compound  space group  system  functional  remark  calculated band gap [eV]
K4CuAgSbBi  Cm  +1.5% uniaxial strain along [001], other dimensions held  r2SCAN  -  1.3
C₃₁H₁₉N₃  Cc, #9  -  SCC-DFTB+LJ (tight binding)  -  2.8
Ta₃W₅  R32, #155  -  r2SCAN  -  0.0
ZnSiO₃  Ibam, #72  -2% uniaxial strain parallel to [001]  PBEsol  -  3.5
ZrNH  P4/nmm  -  HSE06  -  0.9
C8H20Cu2I2N4S4  P-1  at 0.5 GPa  DD-RSH-CAM  -  4.7
C₂H₂N₂O  Pnma, #62  at 3 GPa  GW (G₀W₀@HSE06)  -  7.3
In₂PbMo₂O₈  R3̄m, #166  -  HSE03  -  2.7
stannite Cu₂CdGeTe₄  -  +3% shear, axes [110] and [001]  HSE06  -  0.7
UAgSi  P6₃/mmc, #194  -  HSE06  -  0.0
Sr₃Nb₂O₈  R3̄m, #166  -  HSE06  -  5.8
Zn₆CTeCl₆  P4/mmm, #123  -  HSE06  -  0.0
TaW₃SSe₇  P3m1, #156  -  HSE06+D3(BJ)  -  0.0
GdWO₄  Cmmm, #65  -  HSE06  doubtful  1.5
Hf₂Te  C2/m, #12  +3% biaxial strain parallel to (001)  HSE06  -  0.0
FeCo₆Ga₃  P2₁/m, #11  -1.5% uniaxial strain parallel to [100]  HSE06  -  0.0